{"compound": "decomposition of adsorbed Mo(OH) to adsorbed MoO and adsorbed H on the silicon-terminated (10-11) face of hexagonal MoSi2", "method": "harmonic transition-state theory on RPBE//rev-vdW-DF2", "log10 k_fwd (s⁻¹) at 200 °C": 2.9, "log10 k_fwd (s⁻¹) at 300 °C": 4.5, "log10 k_fwd (s⁻¹) at 400 °C": 5.7, "base-10 logarithm of the per-site reverse rate constant in s⁻¹ at 300 °C and unit coverages": 5.3}